First-principles data

Crystal & System & Functional & Average length of the stretching bonds [Å] \\
\hline
α-cristobalite SiO2(101) with 4.9 single silanols per nm² & band of the O-H stretch of OH bonded to Hf (the 2nd highest in wavenumber of 3 such; one mode per cell) at the reacting site before the step Hf-O-H* + SiMe3(NMe2) → Hf-O-SiMe3* + HNMe2 (earlier: HfCl4 binds at O-H and loses Cl as HCl, then H2O replaces the grafted group's Cl with OH, releasing HCl (three times)), 1.6 nm² cell & DFT (PBEsol) & 0.969 \\